Calculated properties

We ran ωB97M-V/C-PCM//B3LYP-D4 with no outer waters on the aqueous equilibrium [Pb(HO2)(H2O2)(OH)] + HO2⁻ ⇌ [Pb(HO2)3]⁻ + H2O (ligand, in any protonation state: peroxide) (remark: the same calculation in ωB97M-V/SMD missed its lab check) and found that its log10 of the binding constant at 25 °C is 14.3.
We ran DLPNO-CCSD(T)/CBS//B3LYP-D4 plus ωB97M-V/SMD solvation with no outer waters on [HfCl4(H2O)2] + Cl⁻ = [HfCl5(H2O)]⁻ + H2O in water (remark: the same calculation in ωB97M-V/SMD missed its lab check; the method's mean absolute error on like measurements is 9.5 log units) and found that its log10 of the binding constant at 25 °C is 7.9.
When F⁻ coordination to aqueous [SnF5(H2O)]⁻ that releases H2O and forms [SnF6]²⁻ is calculated with PBE0-D3(BJ)/SMD//B3LYP-D4 with no outer waters (remark: the same calculation in ωB97M-V/SMD missed its lab check; the method's mean absolute error on like measurements is 8.8 log units), the log10 of the binding constant at 25 °C is 17.4.
When the aqueous equilibrium [Ti(H2O)6]³⁺ + NH3 ⇌ [Ti(NH3)(H2O)5]³⁺ + H2O is calculated with PBE0-D3(BJ)/SMD//B3LYP-D4 with no outer waters (remark: the same calculation in ωB97M-V/SMD missed its lab check; the method's mean absolute error on like measurements is 8.8 log units), the log10 of the binding constant at 25 °C is 5.2.
When the aqueous equilibrium [Cu(H2O)4]⁺ + CO3²⁻ ⇌ [Cu(CO3)(H2O)2]⁻ + 2 H2O (ligand, in any protonation state: carbonate) is calculated with r2SCAN-D4/SMD//B3LYP-D4 with no outer waters (remark: the same calculation in ωB97M-V/SMD missed its lab check; the method's mean absolute error on like measurements is 8.8 log units), the log10 of the binding constant at 25 °C is 15.4.
We ran ωB97M-V/C-PCM//B3LYP-D4 with no outer waters on the solution-phase equilibrium C2O4²⁻ + [Mn(H2O)6]²⁺ ⇌ [Mn(C2O4)(H2O)4]⁰ + 2 H2O (solvent: water) (ligand, in any protonation state: oxalate) (remark: the same calculation in ωB97M-V/SMD missed its lab check) and found that its log10 of the binding constant at 25 °C is 18.9.
When the aqueous equilibrium [SnCl5(H2O)]⁻ + Cl⁻ ⇌ [SnCl6]²⁻ + H2O is calculated with DLPNO-CCSD(T)/CBS//B3LYP-D4 plus ωB97M-V/SMD solvation with no outer waters (remark: the same calculation in ωB97M-V/SMD missed its lab check; the method's mean absolute error on like measurements is 9.5 log units), the log10 of the binding constant at 25 °C is 5.9.
When the complex formation equilibrium NH3 + [Pt(NH3)2(H2O)2]²⁺ ⇌ [Pt(NH3)3(H2O)]²⁺ + H2O in aqueous medium is calculated with ωB97M-V/C-PCM//B3LYP-D4 with no outer waters (remark: the same calculation in ωB97M-V/SMD missed its lab check), the log10 of the binding constant at 25 °C is 13.9.
We ran r2SCAN-D4/SMD//B3LYP-D4 with no outer waters on the reaction [Ru(H2O)6]³⁺ + C3H5O3⁻ ⇌ [Ru(C3H5O3)(H2O)4]²⁺ + 2 H2O in aqueous solution (ligand, in any protonation state: L-lactate) (remark: the same calculation in ωB97M-V/SMD missed its lab check; the method's mean absolute error on like measurements is 8.8 log units) and found that its log10 of the binding constant at 25 °C is 15.2.
When the complex formation equilibrium NH3 + [Mn(NH3)3(H2O)3]²⁺ ⇌ [Mn(NH3)4(H2O)2]²⁺ + H2O in aqueous medium is calculated with LC-ωPBE-D3(BJ)/SMD//B3LYP-D4 with no outer waters (remark: the same calculation in ωB97M-V/SMD missed its lab check; the method's mean absolute error on like measurements is 8.8 log units), the log10 of the binding constant at 25 °C is 3.2.
We ran LC-ωPBE-D3(BJ)/SMD//B3LYP-D4 with no outer waters on the aqueous-phase conversion of [In(H2O)6]³⁺ to [In(SO3)(H2O)5]⁺ by uptake of SO3²⁻ and loss of H2O (ligand, in any protonation state: sulfite) (remark: the same calculation in ωB97M-V/SMD missed its lab check; the method's mean absolute error on like measurements is 8.8 log units) and found that its log10 of the binding constant at 25 °C is 23.2.
We ran LC-ωPBE-D3(BJ)/SMD//B3LYP-D4 with no outer waters on the aqueous-phase ligand exchange equilibrium [Mn(H2O)6]³⁺ + NH3 ⇄ [Mn(NH3)(H2O)5]³⁺ + H2O (remark: the same calculation in ωB97M-V/SMD missed its lab check; the method's mean absolute error on like measurements is 8.8 log units) and found that its log10 of the binding constant at 25 °C is 12.1.
We ran ωB97M-V/SMD//B3LYP-D4 with 12 explicit outer waters plus a DLPNO-CCSD(T) correction found without them on the aqueous equilibrium [Ag(NH3)3]⁺ + NH3 ⇌ [Ag(NH3)4]⁺ (remark: the same calculation in ωB97M-V/SMD missed its lab check; the method's mean absolute error on like measurements is 2.3 log units; a species often fell apart among outer waters) and found that its log10 of the binding constant at 25 °C is -0.6.
When the complex formation equilibrium NH2OH + [Ru(H2O)6]²⁺ ⇌ [Ru(NH2OH)(H2O)5]²⁺ + H2O in aqueous medium (ligand, in any protonation state: hydroxylamine) is calculated with ωB97M-V/SMD//B3LYP-D4 with 12 explicit outer waters plus a DLPNO-CCSD(T) correction found without them (remark: the same calculation in ωB97M-V/SMD missed its lab check; the method's mean absolute error on like measurements is 2.3 log units; a structure keeps a stray imaginary mode), the log10 of the binding constant at 25 °C is 10.2.
We ran r2SCAN-D4/SMD//B3LYP-D4 with no outer waters on the aqueous equilibrium [SnF3]⁻ + F⁻ ⇌ [SnF4]²⁻ (remark: the same calculation in ωB97M-V/SMD missed its lab check; the method's mean absolute error on like measurements is 8.8 log units) and found that its log10 of the binding constant at 25 °C is 2.6.
We ran r2SCAN-D4/SMD//B3LYP-D4 with 12 explicit outer waters on the aqueous equilibrium [Ga(C3H2O4)(H2O)4]⁺ + C3H2O4²⁻ ⇌ [Ga(C3H2O4)2(H2O)2]⁻ + 2 H2O (ligand, in any protonation state: malonate) (remark: the same calculation in ωB97M-V/SMD missed its lab check; the method's mean absolute error on like measurements is 1.9 log units) and found that its log10 of the binding constant at 25 °C is 7.6.
When the displacement of 2 H2O from [Pt(H2O)4]²⁺(aq) by C2H7NO(aq) to form [Pt(C2H7NO)(H2O)2]²⁺(aq) (ligand, in any protonation state: ethanolamine) is calculated with PBE0-D3(BJ)/SMD//B3LYP-D4 with 12 explicit outer waters (remark: the same calculation in ωB97M-V/SMD missed its lab check; the method's mean absolute error on like measurements is 2.2 log units), the log10 of the binding constant at 25 °C is 14.8.
When the reaction [Co(H2O)6]²⁺ + HO2⁻ ⇌ [Co(HO2)(H2O)5]⁺ + H2O in aqueous solution (ligand, in any protonation state: peroxide) is calculated with ωB97M-V/SMD//B3LYP-D4 with no outer waters (remark: this method missed its lab check; the method's mean absolute error on like measurements is 8.1 log units), the log10 of the binding constant at 25 °C is 11.0 and the standard Gibbs energy of reaction at 25 °C is -62.8 kJ/mol.
When the aqueous equilibrium [Sc(H2O)7]³⁺ + C2H6O7P2²⁻ ⇌ [Sc(C2H6O7P2)(H2O)5]⁺ + 2 H2O (ligand, in any protonation state: 1-hydroxyethane-1,1-diphosphonate) is calculated with LC-ωPBE-D3(BJ)/SMD//B3LYP-D4 with no outer waters (remark: the same calculation in ωB97M-V/SMD missed its lab check; the method's mean absolute error on like measurements is 8.8 log units), the log10 of the binding constant at 25 °C is 23.2.
We ran PBE0-D3(BJ)/SMD//B3LYP-D4 with 12 explicit outer waters on the aqueous equilibrium [Al(H2O)6]³⁺ + HO2⁻ ⇌ [Al(HO2)(H2O)5]²⁺ + H2O (ligand, in any protonation state: peroxide) (remark: the same calculation in ωB97M-V/SMD missed its lab check; the method's mean absolute error on like measurements is 2.2 log units) and found that its log10 of the binding constant at 25 °C is 6.3.
We ran ωB97M-V/SMD//B3LYP-D4 with 12 explicit outer waters on the aqueous equilibrium [Au(H2O)2]⁺ + S2O3²⁻ ⇌ [Au(S2O3)(H2O)]⁻ + H2O (ligand, in any protonation state: thiosulfate) (remark: this method missed its lab check; the method's mean absolute error on like measurements is 1.8 log units) and found that its log10 of the binding constant at 25 °C is 18.3 and its standard Gibbs energy of reaction at 25 °C is -104.7 kJ/mol.
We ran ωB97M-V/SMD//B3LYP-D4 with no outer waters on the reaction [Pb(H2O)6]²⁺ + NO3⁻ ⇌ [Pb(NO3)(H2O)4]⁺ + 2 H2O in aqueous solution (ligand, in any protonation state: nitrate) (remark: this method missed its lab check; the method's mean absolute error on like measurements is 8.1 log units) and found that its log10 of the binding constant at 25 °C is 1.1 and its standard Gibbs energy of reaction at 25 °C is -6.1 kJ/mol.
We ran r2SCAN-D4/SMD//B3LYP-D4 with 12 explicit outer waters on Cl⁻ coordination to aqueous [ZrCl5(H2O)]⁻ that releases H2O and forms [ZrCl6]²⁻ (remark: the same calculation in ωB97M-V/SMD missed its lab check; the method's mean absolute error on like measurements is 1.9 log units) and found that its log10 of the binding constant at 25 °C is -6.5.
We ran ωB97M-V/C-PCM//B3LYP-D4 with no outer waters on the solution-phase equilibrium C2H6O7P2²⁻ + [Zn(H2O)6]²⁺ ⇌ [Zn(C2H6O7P2)(H2O)4]⁰ + 2 H2O (solvent: water) (ligand, in any protonation state: 1-hydroxyethane-1,1-diphosphonate) (remark: the same calculation in ωB97M-V/SMD missed its lab check) and found that its log10 of the binding constant at 25 °C is 18.7.
We ran LC-ωPBE-D3(BJ)/SMD//B3LYP-D4 with no outer waters on the anation of aqueous [Ni(H2O)6]²⁺ by Cl⁻ yielding [NiCl(H2O)5]⁺ + H2O (remark: the same calculation in ωB97M-V/SMD missed its lab check; the method's mean absolute error on like measurements is 8.8 log units) and found that its log10 of the binding constant at 25 °C is 9.5.
When the reaction [Ni(H2O)6]²⁺ + C6H8N3O2⁻ ⇌ [Ni(C6H8N3O2)(H2O)3]⁺ + 3 H2O in aqueous solution (ligand, in any protonation state: L-histidinate) is calculated with r2SCAN-D4/SMD//B3LYP-D4 with no outer waters (remark: the same calculation in ωB97M-V/SMD missed its lab check; the method's mean absolute error on like measurements is 8.8 log units), the log10 of the binding constant at 25 °C is 22.7.
When the aqueous equilibrium [Fe(H2O)6]²⁺ + C6H4O2²⁻ ⇌ [Fe(C6H4O2)(H2O)4] + 2 H2O (ligand, in any protonation state: catecholate) is calculated with ωB97M-V/SMD//B3LYP-D4 with 12 explicit outer waters (remark: this method missed its lab check; the method's mean absolute error on like measurements is 1.8 log units), the log10 of the binding constant at 25 °C is 14.9 and the standard Gibbs energy of reaction at 25 °C is -85.2 kJ/mol.
We ran PBE0-D3(BJ)/SMD//B3LYP-D4 with no outer waters on the aqueous-phase ligand exchange equilibrium [V(H2O)6]³⁺ + NH3 ⇄ [V(NH3)(H2O)5]³⁺ + H2O (remark: the same calculation in ωB97M-V/SMD missed its lab check; the method's mean absolute error on like measurements is 8.8 log units) and found that its log10 of the binding constant at 25 °C is 6.8.
When C6H4O2²⁻ coordination to aqueous [Fe(C6H4O2)(H2O)4]⁺ forming [Fe(C6H4O2)2(H2O)2]⁻ with loss of 2 H2O (ligand, in any protonation state: catecholate) is calculated with ωB97M-V/SMD//B3LYP-D4 with 12 explicit outer waters (remark: this method missed its lab check; the method's mean absolute error on like measurements is 1.8 log units; a ligand is largely a radical, so the oxidation state is only formal), the log10 of the binding constant at 25 °C is 20.3 and the standard Gibbs energy of reaction at 25 °C is -115.8 kJ/mol.
We ran ωB97M-V/SMD//B3LYP-D4 with 12 explicit outer waters on Cu(C2H4NO2)(H2O)4+ + C2H4NO2- = Cu(C2H4NO2)2(H2O) + 3 H2O (in aqueous solution) (ligand, in any protonation state: glycinate) (remark: this method missed its lab check; the method's mean absolute error on like measurements is 1.8 log units) and found that its log10 of the binding constant at 25 °C is 7.5 and its standard Gibbs energy of reaction at 25 °C is -42.7 kJ/mol.
When the aqueous equilibrium [Cu(H2O)4]⁺ + N2H4 ⇌ [Cu(N2H4)(H2O)2]⁺ + 2 H2O (ligand, in any protonation state: hydrazine) is calculated with LC-ωPBE-D3(BJ)/SMD//B3LYP-D4 with no outer waters (remark: the same calculation in ωB97M-V/SMD missed its lab check; the method's mean absolute error on like measurements is 8.8 log units), the log10 of the binding constant at 25 °C is 8.2.
When the reaction [Ni(H2O)6]²⁺ + C5H10NO2S⁻ ⇌ [Ni(C5H10NO2S)(H2O)3]⁺ + 3 H2O in aqueous solution (ligand, in any protonation state: L-methioninate) is calculated with r2SCAN-D4/SMD//B3LYP-D4 with no outer waters (remark: the same calculation in ωB97M-V/SMD missed its lab check; the method's mean absolute error on like measurements is 8.8 log units), the log10 of the binding constant at 25 °C is 19.5.